Simulation summary

- aqueous species CuF(H2O)5⁺, doublet state, octahedral geometry: B3LYP-D4/C-PCM with 12 explicit outer waters average first-shell Cu–F distance 1.966 Å, mean Cu–O(H2O) bond length 2.187 Å, n_HB donated to outer-shell waters 10, number of hydrogen bonds donated to the solute by outer-shell water molecules 6
- aqueous [CuF3]²⁻ ion, T-shaped, singlet: B3LYP-D4/C-PCM with 12 explicit outer waters (remark: a species may have a lower form) average first-shell Cu–F distance 2.039 Å, n_HB donated to outer-shell waters 0.00, number of hydrogen bonds donated to the solute by outer-shell water molecules 9